Computed values

PBEsol+D3 gives a N-on-C substitution in Al2CS in R3m (at a (0001) biaxial strain of -3.6% (ordered structure's axes), site fraction 1/7) (remark: doubtful: it includes the strain energy of another functional's geometry) a ΔE_sub of -2.91 eV.
PBE+D3(BJ) gives a Cu-on-Mg substitution in MgAl2S2Se2 in R-3m (at a (0001) biaxial strain of -2.4% (ordered structure's axes), site fraction 1/4) a ΔE_sub of 3.41 eV.
PBEsol gives a substitutional P atom in Si-I (1/54 substitution) a ΔE_sub of 0.12 eV.
PBEsol predicts that Sn substituting for In in Pt8In2As in P4/mmm (1 in 8) has a ΔE_sub of -0.13 eV.
revPBE predicts that I substituting for Se in HgZnSSe in Pmm2 (1 in 8) (remark: doubtful: it includes the strain energy of another functional's geometry) has a ΔE_sub of 0.72 eV.
PET-MAD-S 1.6 (machine-learned potential) gives Zn substituting for Al (site 2 of 4) in Nb3Al8 in C2/m (1 in 24) a ΔE_sub of 0.46 eV.
PBEsol predicts that a Mo-on-Ta substitution (site 1 of 2) in Hf2Ta3NbC6 in P2/m (1/6 substitution) has a ΔE_sub of 1.61 eV.
MACE-MPA-0 (machine-learned potential) gives a Hg-on-Cd substitution in LiCdC12 in P6/mmm (1/4 substitution) a ΔE_sub of 0.21 eV.
BLYP gives a Pt-on-Ru substitution in cubic Laves phase LaRu2 (1/16 substitution) (remark: doubtful: it includes the strain energy of another functional's geometry) a ΔE_sub of -1.69 eV.
PBEsol gives an In-on-Mo substitution in ordered W0.5Mo0.5N in P3m1 (1/9 substitution) a ΔE_sub of 1.93 eV.
PBE gives a Zn-on-Pt substitution (next to 4 Bi, 3 Lu and 1 Sc) in LuScPt2Bi2 in R3m (1/8 substitution) a ΔE_sub of 2.97 eV.
PBE+D3(BJ) predicts that a Sn-on-W substitution in WSeTe in P63mc (doped at 1 in 8, biaxially strained by -1.5% in the (0001) plane) has a ΔE_sub of 3.42 eV.
MACE-MPA-0+D3(BJ) (machine-learned potential) gives a Si-on-Al substitution in ordered Sc0.5Al0.5N in R-3m (1/8 substitution) a ΔE_sub of 1.02 eV.
PBE+D3(BJ) gives a Sb-on-Se substitution (next to 3 Mo) in WMo2S3Se3 in Cm (1/9 substitution) a ΔE_sub of 1.82 eV.
r2SCAN predicts that a N-on-C substitution in CaC2-II (1/16 substitution) has a ΔE_sub of -1.26 eV.
SevenNet-l3i5 (machine-learned potential) predicts that a Si-on-P substitution in hexagonal Na3P (1/6 substitution) has a ΔE_sub of 2.00 eV.
PBEsol predicts that a Zr-on-La substitution in LaTiNO2 in I212121 (1/6 substitution) has a ΔE_sub of 1.58 eV.
MACE-MPA-0 (machine-learned potential) predicts that a S-on-O substitution (site 1 of 3) in BaAl5O9 in P63/mmc (1/18 substitution) has a ΔE_sub of 2.70 eV.
LDA gives a N-on-O substitution (4-fold site) in Na2SiO3 in Cmc21 (1/18 substitution) a ΔE_sub of 5.22 eV.
PET-OMat-S (machine-learned potential) predicts that a Mn-on-Co substitution in CoNi3Al4 in P4/mmm (1/4 substitution) has a ΔE_sub of 0.74 eV.
PW91 predicts that a Br-on-Se substitution in HfSiSe in P4/nmm (doped at 1 in 16, biaxially strained by -1% in the (001) plane) (remark: doubtful: it includes the strain energy of another functional's geometry) has a ΔE_sub of 0.92 eV.
PBE gives a Bi-on-Te substitution in WHfS2Te2 in P-6m2 (1/8 substitution) (remark: doubtful: it includes the strain energy of another functional's geometry) a ΔE_sub of 0.25 eV.
optB88-vdW gives a Br-on-S substitution (site 1 of 4) in ordered W0.75Mo0.25S2 in Pmm2 (1/16 substitution) (remark: doubtful: it includes the strain energy of another functional's geometry) a ΔE_sub of 1.89 eV.
LDA gives a B-on-C substitution (next to 3 Ti and 3 Zr) in ZrTi2C3 in P-3m1 (1/12 substitution) (remark: doubtful: it includes the strain energy of another functional's geometry) a ΔE_sub of 1.14 eV.
PET-OMat-S+D3(BJ) (machine-learned potential) gives a Pb-on-In substitution (next to 1 As and 3 P) in In3Al2P2As3 in Cm (1/9 substitution) a ΔE_sub of 1.33 eV.
PBE gives Al substituting for Si in Ge3Si in R3m (1 in 7) (remark: doubtful: it includes the strain energy of another functional's geometry) a ΔE_sub of 0.24 eV.
MACE-MPA-0 (machine-learned potential) predicts that a Ge-on-Sb substitution in CsHgSb in P63/mmc (1/8 substitution) has a ΔE_sub of 0.80 eV.
PBE+D3 gives an As-on-Ge substitution (site 3 of 3) in a sheet of GeP (1/18 substitution) (remark: doubtful: it includes the strain energy of another functional's geometry) a ΔE_sub of 1.18 eV.
PET-OMat-S (machine-learned potential) predicts that a Cd-on-In substitution (site 2 of 4) in ordered In0.8Al0.2P in Cm (1/12 substitution) has a ΔE_sub of 0.79 eV.
LDA gives a S-on-N substitution (next to 6 Hf) in Hf3NbN4 in Pm-3m (1/16 substitution) (remark: doubtful: it includes the strain energy of another functional's geometry) a ΔE_sub of 3.62 eV.
PET-OMat-S (machine-learned potential) gives an Al-on-Hg substitution in Cd2HgZnSe4 in P1 (1/4 substitution) a ΔE_sub of -1.12 eV.
LDA predicts that a N-on-S substitution (next to 3 Sn) in ZrSnS2Se2 in P3m1 (1/8 substitution) (remark: doubtful: it includes the strain energy of another functional's geometry) has a ΔE_sub of 2.74 eV.